hydroxylated monoclinic HfO2(-111), with 2.3 terminal OH and 2.3 bridging OH per nm², surface Hf atom (bonded to 6 O and H; 1.9 Å below the adsorbate-free surface's top heavy atom; one of 2 alike) beside reacted B2H6 (rearranged), coverage 0.76 per nm² by r2SCAN+rVV10 (remark: other products may be lower) → shortest bond length Hf-O 2.00 Å, longest bond length Hf-O 2.26 Å, bond length Hf-H 2.32 Å